DFT results

PBEsol on HSE06 geometries predicts that Mn on C's site in cubic diamond (C) (charge 0, spin 1/2, about D2d symmetry, nucleus: C with 4 C at 1.54 to 1.55 Å, 2.96 Å from the atom with the most spin, mean of 4 alike) has an isotropic ¹³C hyperfine coupling constant of -0.54 MHz, a dipolar ¹³C hyperfine coupling constant T (A∥ = a<sub>iso</sub> + 2T) of 0.84 MHz and an atomic spin population (Voronoi partitioning) of 0.000 electrons.